Task: estimate the HSE06 result for ordered Mg0.5Cd0.5Se (I-42d).
Answer: average electron effective mass 0.17 m_e

Task: estimate the r2SCAN result for ordered Cs0.4Na0.2Li0.4Br (C2/m).
Answer: average electron effective mass 0.37 m_e

Q: What does HSE06 give for Be2SiCN4 (I-4)?
A: The average electron effective mass is 0.37 m_e.

Task: estimate the PBEsol result for ordered Ba2SiSe0.5S3.5 (P1).
Answer: average electron effective mass 0.77 m_e

Q: What does HSE06 give for RbLiZnTeS (C2221)?
A: The average electron effective mass is 0.23 m_e.

Q: What does r2SCAN give for CaZnSbH (R-3m)?
A: The average electron effective mass is 0.52 m_e.

Q: What does HSE06+D3 give for a sheet of Sc2S2BrI (Pmm2) (1 layer) (remark: doubtful)?
A: The average electron effective mass is 0.87 m_e.

Task: estimate the vdW-DF3-opt1 result for Cs4OBr2 (I4/mmm).
Answer: average electron effective mass 0.39 m_e

Q: What does r2SCAN+D3(BJ) give for ordered Si0.5Ge0.5S2 (P21)?
A: The average electron effective mass is 0.97 m_e.

Task: estimate the rVV10 result for CaTlBr3 (P21/m).
Answer: average electron effective mass 0.58 m_e

Task: estimate the BEEF-vdW result for Pb6S2Te3Se (C2) (remark: doubtful).
Answer: average electron effective mass 0.16 m_e

Q: What does HSEsol give for MgPb6S7 (C2/m)?
A: The average electron effective mass is 0.21 m_e.

Task: estimate the r2SCAN result for InAl2As2Sb (I-4m2).
Answer: average electron effective mass 0.11 m_e

Task: estimate the PBEsol result for Ba3SiGe2O9 (R-3m).
Answer: average electron effective mass 0.33 m_e

Task: estimate the r2SCAN result for RbMgSbBr6 (P312) (remark: doubtful).
Answer: average electron effective mass 1.13 m_e

Task: estimate the r2SCAN+D3(BJ) result for SnHgSe2 (R3m) (remark: doubtful).
Answer: average electron effective mass 0.72 m_e

Q: What does optPBE-vdW give for CoAsP (P21/c) (remark: doubtful)?
A: The average electron effective mass is 1.11 m_e.

Task: estimate the HISS result for a sheet of Hf2SSe3 (Pmn21) (2 layers).
Answer: average electron effective mass 0.36 m_e

Task: estimate the optB88-vdW result for ordered Cs0.5Rb1.5TlCl5 (Pmm2).
Answer: average electron effective mass 0.68 m_e

Task: estimate the PBEsol result for TlGaO2 (Ima2).
Answer: average electron effective mass 0.47 m_e

Task: estimate the r2SCAN result for SrIn2N2 (P63/mmc).
Answer: average electron effective mass 0.10 m_e

Q: What does r2SCAN give for ordered Ga0.5Al0.5As0.5Sb0.5 (Pmc21)?
A: The average electron effective mass is 0.09 m_e.

Task: estimate the HSE06 result for In2BP3 (I-4m2) (remark: doubtful).
Answer: average electron effective mass 0.27 m_e

Task: estimate the r2SCAN result for ordered Mg0.25Cd0.75Te0.5Se0.5 (Cmm2).
Answer: average electron effective mass 0.13 m_e